First-principles data

SiH(NMe2)3 adsorbed on hydroxylated monoclinic HfO2(-111), with 2.3 terminal OH, 2.3 bridging OH and 2.3 H2O per nm², associative (non-dissociative) adsorption at 0.76 nm⁻² by r2SCAN+rVV10 → shortest H_ads–Hf_surf bond distance 2.59 Å, d_min(H···N) for O-H···N hydrogen bonds donated by the surface 1.77 Å, largest change in Si–N bond distance upon adsorption 0.032 Å, largest change in C–N bond distance upon adsorption 0.021 Å